First-principles data

V₂In in No. 139, under biaxial strain of -2% in the (001) plane by HSE06 → wavenumber of the lowest-lying optical phonon at the Brillouin zone centre (negative if imaginary) 166.8 cm⁻¹